Computed values

With DFT (r2SCAN), we obtain for NaNbSeS (P63mc) an average vibrational frequency of the sodium atoms of 179 1/cm, an average vibrational frequency of the niobium atoms of 210 1/cm, an average vibrational frequency of the selenium atoms of 178 1/cm and an average vibrational frequency of the sulfur atoms of 284 1/cm.
With DFT (r2SCAN), we obtain for CsZn4As3 (P4/mmm) (calculated at 300 K) a median mean free path of heat carriers of 8.3 nm, a κ-weighted median phonon speed of 1.8 km s⁻¹ and a median lifetime of heat-carrying phonons of 6.1 ps.
Calculations on Cu3(TeO3)2Br2 (C2/m) with r2SCAN+rVV10 (remark: without LO-TO splitting) yield a top zone-centre optical mode of 801 1/cm.
With r2SCAN+rVV10, we obtain for α-PtO2 (P-3m1) (calculated at 600 K) a median speed of the phonons responsible for heat conduction along the hardest heat-flow direction of 0.87 km s⁻¹ and a median lifetime of heat-carrying phonons along the direction of lowest thermal conductivity of 27 ps.
With DFT (r2SCAN), we obtain for B6P (R-3m) an orientationally averaged static dielectric constant ε(0) of 7.6, an average polar optical phonon (POP) energy of 63 meV and a ⟨ħω_ph⟩ of 85 meV.
With r2SCAN+U, we obtain for Bi2ZnMnO6 (P4mm) (remark: has imaginary modes) a min. phonon freq. (imag. as negative) of -150 1/cm, a maximum phonon frequency of 718 1/cm and a highest LO phonon frequency at Γ of 715 1/cm.
With HSE06 + SOC, we obtain for conduction-band electrons in Sn2O3 (C2/m) a thermopower S with 1e+18 carriers/cm³ at 600 K of -511 μV K⁻¹, a thermopower S with 1e+19 carriers/cm³ at 600 K of -315 μV K⁻¹, a thermopower S with 1e+20 carriers/cm³ at 600 K of -139 μV K⁻¹ and a thermopower S with 1e+21 carriers/cm³ at 600 K of -73 μV K⁻¹.
With r2SCAN + SOC, we obtain for conduction-band electrons in Rb3Co(CN)6 (P21/c) (remark: The electrons are so heavy that they may hop rather than move in bands, which the calculation assumes) a thermopower S with 1e+18 carriers/cm³ at 300 K of -767 μV K⁻¹, a thermopower S with 1e+19 carriers/cm³ at 300 K of -569 μV K⁻¹, a thermopower S with 1e+20 carriers/cm³ at 300 K of -370 μV K⁻¹ and a thermopower S with 1e+21 carriers/cm³ at 300 K of -168 μV K⁻¹.
With DFT (r2SCAN), we obtain for MoRu7 (P-6m2) an energy below which phonons contribute half of the electrical resistivity at 77 K of 22 meV.
Calculations on GaS (C2/m) (calculated at 600 K) with r2SCAN+rVV10 yield a 50% quantile of the κ_L-weighted phonon frequency distribution of 58 1/cm and a 90% quantile of the κ_L-weighted phonon frequency distribution of 121 1/cm.
With DFT (r2SCAN), we obtain for TiGe2O6 (C2/c) (remark: without LO-TO splitting) a top zone-centre optical mode of 981 1/cm.
Calculations on p-type transport in LiLaGe2 (Pnma) with r2SCAN + SOC (remark: The undoped crystal's own electrons and holes change the coefficient by 10 μV/K or more up to 10²¹ per cm³ at 300 K, up to 10²¹ at 600 K and up to 10²¹ at 900 K, and the second set's often at heavier doping and lower temperature too. Those values, of which some even have their sign reversed, hang on the overlap, and on giving electrons and holes the same relaxation time. r2SCAN can close a real gap. HSE06 gives these bands no gap) yield a thermopower S with 1e+18 carriers/cm³ at 600 K of 4 μV K⁻¹, a thermopower S with 1e+19 carriers/cm³ at 600 K of 4 μV K⁻¹, a thermopower S with 1e+20 carriers/cm³ at 600 K of 4 μV K⁻¹ and a thermopower S with 1e+21 carriers/cm³ at 600 K of 3 μV K⁻¹.